DFT results

a free-standing (110) film of 6 cation layers cut from rutile (P42/mnm) TiO2, 2×1 cell, bare, doped with 1 La for Ti and 1 F for O per 38 Å² cell, dopants in the second cation layer
functional: one-shot HSE06 on r2SCAN+rVV10 orbitals and geometries
remark: the same calculation in r2SCAN+rVV10 missed its lab check
segregation energy E_seg relative to the centre of the film (negative if favourable): -0.329 eV per La

V_O + N near the interface of a-Al2O3 on a-InGaZnO4, 0.6 Å into the a-Al2O3 from interface 1
functional: TASK
remark: one site in one model; a metastable level in HSE06; the passivant doesn't stay bonded at the defect; includes a wider rearrangement of the stack; an unsure charge correction; its depth differs with its charge; the same calculation in HSE06 missed its lab check
(+5/+4) charge transition level above the a-InGaZnO4 VBM: 0.36 eV

amorphous Ga-Zn-O with Ga:Zn = 1:5, Zn atom (bonded to 4 O; 3.54 Å from the defect) at interstitial H (charge -1; as H on metal; nearest metals Zn at 1.7 Å, Zn at 1.7 Å, Zn at 2.2 Å, Zn at 2.8 Å and Zn at 3.4 Å)
functional: DFT (r2SCAN)
remark: such values missed their lab check; a learned potential made the glass; usually not the lowest form at this charge
⁶⁷Zn NQCC (C_Q): 16.3 MHz
asymmetry η_Q of the quadrupole coupling tensor: 0.47

Si2CN4 in No. 41, Sr_Si
functional: DD-RSH-CAM
nearest-neighbor Sr-N distance (charge state +4): 2.54 angstrom
displacement of Sr from the lattice site in charge state +4: 3.15 angstrom
nearest-neighbor Sr-N distance (charge state +2): 2.44 angstrom
displacement of Sr from the lattice site in charge state +2: 2.53 angstrom
nearest-neighbor Sr-N distance (charge state 0): 2.39 angstrom
displacement of Sr from the lattice site in charge state 0: 1.43 angstrom

TiSi in No. 62, Ca_Ti, chemical-potential range limited by precipitation of the pure elements or by vacancies forming spontaneously, without other compounds as competing phases
functional: DFT (r2SCAN)
remark: not checked against measurements
heat of solution of bulk calcium at the Ti-rich limit: 2.50 eV
heat of solution of bulk calcium at the Si-rich limit: 0.89 eV

isolated Au(ads) at step B (triangular microfacet) of Ir(111)
functional: r2SCAN+rVV10
remark: this method missed its lab check on metal adatoms; the program warned about an electronic state
atomic adsorption energy at the ascending step edge, relative to the free atom (negative if bound): -4.118 eV

amorphous phase of GeSe2, reaction Ge-Se + H2S → Ge-SH + H-Se of one molecule with one Ge-Se bond, a single typical 2.39 Å bond between the attacked Ge (bound to 4 Se) and the leaving Se (bound to 2 Ge, bond angle 80°)
functional: r2SCAN on r2SCAN+rVV10 geometries
remark: barely checked against measurements; a learned potential made the glass; probably about 0.2 eV too low, to judge by coupled cluster on molecules
transition-state energy relative to the gas-phase molecule and pristine glass: 1.53 eV
activation barrier ΔE‡ referenced to the molecule's most stable precursor state at the bond: 0.81 eV

Al3Sc in Pm-3m, Bi on Al's site
functional: DFT (r2SCAN)
q_Bader(Bi): -1.31 e
Bi site moment, m(Bi): 0 μ_B
relaxation volume: 13.1 Å³
closest Bi-Sc contact: 2.92 angstrom
closest Bi-Al contact: 3.02 angstrom